Calculated properties

| Compound | Symmetry | Case | Method | Remark | Result |
|---|---|---|---|---|---|
| cesium tellurite (Cs2TeO3) | P321 | - | Meep, on r2SCAN+rVV10 with the gap of HSE06 | - | flat-lens zone efficiency η under 532 nm illumination 16.1 % |
| CaTi5O11 | Pnma | - | Meep, on r2SCAN with the gap of HSE06 | - | flat-lens zone efficiency η under 532 nm illumination 41.2 % |
| Pb5TeO8 | P21/c | - | Meep, on r2SCAN with the gap of HSE06 | - | flat-lens zone efficiency η under 532 nm illumination 49.5 % |
| Ba2YInTe5 | Cmc21 | - | Meep, on r2SCAN with the gap of HSE06 | - | flat-lens zone efficiency η under 532 nm illumination 27.1 % |
| mercury indium sulfide thiospinel | - | gap: HSE06, wavelength: 532, pitch: 239, height: 266 | an index that was given by hand | with an index that was given by hand | flat-lens zone efficiency η under 532 nm illumination 39.8 %; film refractive index at 532 nm 2.98; k_film(532 nm) 0.12 |
| K3Tl(TeO3)2 | P-3 | - | Meep, on r2SCAN with the gap of HSE06 | - | flat-lens zone efficiency η under 532 nm illumination 20.8 % |
| BaBi2O4 | C2/m | - | Meep, on r2SCAN with the gap of HSE06 | - | flat-lens zone efficiency η under 532 nm illumination 27.3 % |
| RbBiZnTe3 | Cmcm | - | Meep, on r2SCAN with the gap of HSE06 | - | flat-lens zone efficiency η under 532 nm illumination 10.1 % |
| KNaTeO3 | P-3 | - | Meep, on r2SCAN with the gap of HSE06 | - | flat-lens zone efficiency η under 532 nm illumination 14.9 % |
| indium titanate (In2TiO5) | Pnma | - | Meep, on r2SCAN with the gap of HSE06 | - | flat-lens zone efficiency η under 532 nm illumination 38.2 % |
| spinel Y2CdS4 | Fd-3m | - | Meep, on r2SCAN with the gap of HSE06 | - | flat-lens zone efficiency η under 532 nm illumination 51.3 % |
| ordered Mg0.125Cd0.875O | P3m1 | - | Meep, on r2SCAN with the gap of HSE06 | - | flat-lens zone efficiency η under 532 nm illumination 15.3 % |
| Aurivillius-phase lead bismuth niobate | Cmc21 | - | Meep, on r2SCAN with the gap of HSE06 | - | flat-lens zone efficiency η under 532 nm illumination 54.7 % |
| Ba3Si2B6O16 | P-1 | - | Meep, on r2SCAN with the gap of HSE06 | - | flat-lens zone efficiency η under 532 nm illumination 12.5 % |
| Ca3UN4 | I4/mmm | - | Meep, on r2SCAN with the gap of HSE06 | - | flat-lens zone efficiency η under 532 nm illumination 70.4 % |
| spinel CdSc2Se4 | - | - | Meep, on r2SCAN with the gap of HSE06 | - | flat-lens zone efficiency η under 532 nm illumination 49.8 % |
| gallium(III) telluride (Ga2Te3) | Cc | gap: HSE06, wavelength: 532, pitch: 239, height: 266 | an index that was given by hand | with an index that was given by hand | flat-lens zone efficiency η under 532 nm illumination 24 %; film refractive index at 532 nm 3.35; k_film(532 nm) 0.25 |
| YTiSbO6 | P312 | - | Meep, on r2SCAN with the gap of HSE06 | - | flat-lens zone efficiency η under 532 nm illumination 27.9 % |
| tetragonal perovskite strontium stannate | - | - | Meep, on r2SCAN with the gap of HSE06 | - | flat-lens zone efficiency η under 532 nm illumination 23.4 % |
| sodium metathioborate (NaBS2) | R-3c | - | Meep, on r2SCAN+rVV10 with the gap of HSE06 | - | flat-lens zone efficiency η under 532 nm illumination 36 % |
| Ba7SrTi8O24 | I4mm | - | Meep, on r2SCAN with the gap of HSE06 | - | flat-lens zone efficiency η under 532 nm illumination 45 % |
| Mg2Te3O8 | C2/c | - | Meep, on r2SCAN with the gap of HSE06 | - | flat-lens zone efficiency η under 532 nm illumination 24 % |
| Ta2Sb4O11 | P-1 | gap: G0W0, wavelength: 532, pitch: 239, height: 266 | Meep, on r2SCAN with the gap of G0W0@r2SCAN | - | flat-lens zone efficiency η under 532 nm illumination 40.9 % |
| Bi7Ta3O18 | C2/m | - | Meep, on r2SCAN with the gap of HSE06 | - | flat-lens zone efficiency η under 532 nm illumination 53.4 % |